Calculated properties

- CaBiNiO$_5$ (P2$_1$/c): HSE06 hybrid DFT theoretical least direct gap 2.49 eV, theoretical band gap with spin-orbit coupling 2.45 eV
- Y$_2$Pt$_4$AlSi$_3$ (P$\bar{4}$m2): r2SCAN meta-GGA electrons per atom (filled shells, Y 4d) 2.1, band centre from the Fermi level (filled shells, Y 4d) -2.87 eV, electrons per atom (filled shells, Pt 5d) 9.0, band centre from the Fermi level (filled shells, Pt 5d) -4.44 eV, electrons per atom (filled shells, Al 3p) 2.2, band centre from the Fermi level (filled shells, Al 3p) -3.99 eV